First-principles data

orthorhombic Fe2Mg2Sc5 (space group Cmce) was studied in r²SCAN, where its site moments (Fe) equals 2.03 μB.

Within HSE06, cubic Cs2SCl6 (space group Fm-3m) is found to have a calculated least direct gap of 3.14 eV and a calculated band gap with spin-orbit coupling of 2.93 eV.